Simulation summary

WMoN2 (P-3m1) / PBEsol (remark: doubtful: the cells may differ in a second way, such as a distortion that only some of them made, so their differences needn't come from the stated change) / mean atomic volume: 9.9 Å^3/atom